First-principles data

| formula | space group | functional | result |
|---|---|---|---|
| MnFeB | P-1 | r2SCAN meta-GGA | bulk resistivity times mean free path along the axis where the product is largest 30.9 ×10⁻¹⁶ Ω m² |
| Zr3MoRh2 | P4/mmm | r2SCAN meta-GGA | average QTAIM charge of Zr 1.41 e; average QTAIM charge of Mo -1.17 e; average QTAIM charge of Rh -1.53 e |
| RbAuBr6 | P-1 | r2SCAN+rVV10 | distance to the convex hull 7 meV atom⁻¹; cohesive energy per atom 2.33 eV atom⁻¹; mass per unit volume 4.81 g/cm^3; ΔH_f (incl. SOC) -0.635 eV atom⁻¹ |
| Ta2VPd9 | P4/mmm | r2SCAN meta-GGA | E_form -0.4 eV atom⁻¹ |